Simulation summary

At the PET-OMat-S (machine-learned potential) level, Li_{Zn} (site 3 of 3) in Cu1 Ga3 La2 Zn4 (C222) (site fraction 1/12) shows an energy of substitution of 0.5 eV. At the r²SCAN level, In_{Cu} (site 2 of 2) in enargite Cu3AsS4 (site fraction 1/12) (remark: doubtful: it includes the strain energy of another functional's geometry) shows an energy of substitution of 0.5 eV. According to optB86b-vdW, Te_{P} in As1 In4 N2 P1 (P3m1) (site fraction 1/4) (remark: doubtful: it includes the strain energy of another functional's geometry) has an energy of substitution of 0.6 eV. According to GGA-PBEsol, W substituting for Ti (site 2 of 2) in Ti3SnC (C2/m) (1 in 18) has an energy of substitution of 1.7 eV. At the HSE06 level, Sn_{In} in In1 Li1 O6 Pb2 (R3) (site fraction 1/4) (remark: doubtful: it includes the strain energy of another functional's geometry) shows an energy of substitution of -0.6 eV. According to PET-MAD-S 1.6 (machine-learned potential), Y_{Lu} in Cu1 Lu1 Si1 (P63/mmc) (site fraction 1/8) has an energy of substitution of -0.1 eV. According to BEEF-vdW, S_{Te} (site 1 of 2) in As1 Bi3 Sc8 Te4 (R-3m) (site fraction 1/8) (remark: doubtful: it includes the strain energy of another functional's geometry) has an energy of substitution of -0.3 eV. At the r²SCAN level, Ag_{Cu} in Ba1 Bi1 Cu1 (P-6m2) (site fraction 1/8) shows an energy of substitution of -0.2 eV. At the r2SCAN+D3(BJ) level, C_{N} in N4 Y1 Zr4 (I4/m) (site fraction 1/16) (remark: doubtful: it includes the strain energy of another functional's geometry) shows an energy of substitution of 1.7 eV. According to r²SCAN, Co_{Ir} (next to 4 Ir and 4 Ni) in Ir5 La2 Ni5 (Pmmm) (site fraction 1/10) has an energy of substitution of 1.0 eV. According to r2SCAN+SOC, As_{Te} (next to 2 Cd and 2 Hg) in ordered Cd0.8Hg0.2S0.6Te0.4 (Cm) (site fraction 1/6) (remark: doubtful: it includes the strain energy of another functional's geometry) has an energy of substitution of 1.1 eV. At the GGA-PBEsol level, Ge_{As} in As2 In1 K2 Na1 (C2/c) (site fraction 1/8) shows an energy of substitution of 1.5 eV. According to vdW-DF-cx, Pb_{Sn} in As1 Sb1 Sn1 Zn1 (Cc) (site fraction 1/8) (remark: doubtful: it includes the strain energy of another functional's geometry) has an energy of substitution of 0.6 eV. According to r2SCAN+SOC, In_{Ge} in L12 Ni3Ge (Pm-3m) (site fraction 1/8) has an energy of substitution of 1.0 eV. At the HSE06 level, Ti_{In} in Ag1 Cd2 In1 S4 (I-42m) (site fraction 1/5) (remark: doubtful: it includes the strain energy of another functional's geometry) shows an energy of substitution of -1.5 eV. According to HSE06, Cr_{Au} in Au2 Nb3 (I4/mmm) (site fraction 1/10) has an energy of substitution of 0.9 eV. At the r²SCAN level, As_{Bi} in anti-Ruddlesden–Popper Ca4Bi2O (site fraction 1/10) shows an energy of substitution of -0.7 eV. At the LDA level, Zr_{Hf} in Ca3 Hf2 N6 Ta1 (C2/m) (site fraction 1/6) (remark: doubtful: it includes the strain energy of another functional's geometry) shows an energy of substitution of 0.2 eV. At the SOGGA11 level, Mo substituting for Ni in NiSi2 (Fm-3m) (1 in 16) shows an energy of substitution of 0.6 eV. According to r2SCAN+rVV10, Y_{Cr} in A15 Cr3Rh (site fraction 1/24) (remark: doubtful: the cells may differ in a second way, such as a distortion that only some of them made, so their differences needn't come from the stated change) has an energy of substitution of -4.0 eV. According to PET-OMat-S+D3(BJ) (machine-learned potential), Ir_{W} in 2H-WSe2 (P63/mmc) (site fraction 1/8) has an energy of substitution of 2.5 eV. At the r2SCAN+SOC level, Sn_{Ge} in Ca1 Ge1 Pt1 (P31m) (site fraction 1/9) (remark: doubtful: it includes the strain energy of another functional's geometry) shows an energy of substitution of -0.1 eV. According to r²SCAN, Zn_{Cu} in chalcopyrite CuInTe2 (site fraction 1/8) has an energy of substitution of 0.3 eV. According to r2SCAN+rVV10, Cr_{Mn} (7-fold site) in Mn1 Se1 (Pmm2) (site fraction 1/12) (remark: doubtful: it includes the strain energy of another functional's geometry) has an energy of substitution of 0.6 eV.